DFT results

RPBE run on Ru at an Al site of the [001] Σ5 (310) symmetric tilt grain boundary in θ-CuAl2, 0.91 nm² per solute atom (remark: not checked against measurements) finished: Rice-Wang change in work of separation per solute atom, solute at its most stable site on either fracture surface (negative if embrittling) = 0.22 eV
RPBE run on Re at the Σ11 (113) symmetric tilt grain boundary about [1-10] in bcc Mo, 0.99 nm² per solute atom (remark: only its sign in r2SCAN was checked against measurements) finished: Rice-Wang change in work of separation per solute atom, solute at its most stable site on either fracture surface (negative if embrittling) = 0.33 eV
RPBE run on Ag at the Σ13 symmetric tilt grain boundary of fcc Cu with boundary plane (510) and tilt axis [001], 0.98 nm² per solute atom (remark: only its sign in r2SCAN was checked against measurements) finished: Rice-Wang change in work of separation per solute atom, solute at its most stable site on either fracture surface (negative if embrittling) = -0.02 eV
GGA-PBEsol run on tungsten segregated at the Ru(0001)∥N-terminated wz-AlN(000-1) coincidence interface, one impurity atom per 0.76 nm², near-coincidence match of 4:3 surface cells, in-plane rotation 30°, misfit accommodated by straining AlN 0.5% and 0.5% (remark: the same calculation in r2SCAN missed its lab check; an idealized interface, with no sites tried inside the AlN; includes a transfer of charge that parted faces wouldn't have) finished: solute-induced change in the work of separation per solute atom in the Rice-Wang model, solute on the AlN side after fracture (negative = embrittling) = -1.69 eV
GGA-PBEsol run on Cu impurity at the Σ7 (21-30)[0001] symmetric tilt grain boundary in hexagonal close-packed Ru, 0.61 nm² per solute atom (remark: only its sign in r2SCAN was checked against measurements; the host has moments that may be an artifact) finished: Rice-Wang change in work of separation per solute atom, solute at its most stable site on either fracture surface (negative if embrittling) = -0.95 eV
rev-vdW-DF2 run on Si substituting for Al at the coincidence interface of Al3Sc(111) with two sheets of graphene, solute coverage of one atom per 0.87 nm², surface unit cells matched 3:16, relative rotation 30°, 1.8% and 1.8% strain on graphene (remark: the same calculation in r2SCAN missed its lab check; an idealized interface, with no sites tried inside the graphene) finished: solute-induced change in the work of separation per solute atom in the Rice-Wang model, solute on the Al3Sc side after fracture (negative = embrittling) = 0.01 eV
GGA-PBEsol run on H interstitial in the (211) twin boundary of MoSi2 with the C11b structure, 0.85 nm² per solute atom (remark: not checked against measurements) finished: ΔW_sep per solute atom (Rice-Wang), as-cleaved solute site, negative for embrittlement = -0.80 eV
rev-vdW-DF2 run on interstitial C at the coincidence interface of Si-terminated CoSi2(111) with two sheets of graphene, one solute atom per 1.10 nm², matched at 3:7 surface cells, rotated by 10.9°, graphene strained by 0.1% and 0.1% (remark: the same calculation in r2SCAN missed its lab check; an idealized interface, with no sites tried inside the graphene) finished: solute-induced change in the work of separation per solute atom in the Rice-Wang model, solute on the CoSi2 side after fracture (negative = embrittling) = -0.03 eV
GGA-PBEsol run on sigma-5 (210)[001] symmetric tilt grain boundary in fcc Ag with Te impurity, 0.75 nm² per solute atom (remark: only its sign in r2SCAN was checked against measurements) finished: ΔW_sep per solute atom (Rice-Wang), as-cleaved solute site, negative for embrittlement = -0.52 eV
GGA-PBEsol run on N at the Rh Σ11 (113) symmetric tilt GB with [1-10] tilt axis (fcc), 0.84 nm² per solute atom (remark: only its sign in r2SCAN was checked against measurements) finished: ΔW_sep per solute atom (Rice-Wang), as-cleaved solute site, negative for embrittlement = -1.50 eV
RPBE run on C54 TiSi2 with Sn substituted on Si sites at the (011) twin boundary, one solute atom per 1.13 nm², Miller indices for the setting with short a, intermediate b and long c (remark: not checked against measurements) finished: Rice-Wang change in work of separation per solute atom, solute at its most stable site on either fracture surface (negative if embrittling) = -1.64 eV
r²SCAN run on P substituting for Al at the coincidence interface of NiAl(110) with Ta-terminated WC-type TaN(0001), one solute atom per 1.51 nm², matched at 13:20 surface cells, rotated by 16.1°, TaN strained by 1.5% and -0.6% (remark: this method missed its lab check; an idealized interface, with no sites tried inside the TaN; the host has moments that may be an artifact; the conductor would break within itself first) finished: solute-induced change in the work of separation per solute atom in the Rice-Wang model, solute on the TaN side after fracture (negative = embrittling) = 0.45 eV, ΔW_sep/A, solute on the TaN fracture surface = 0.05 J/m2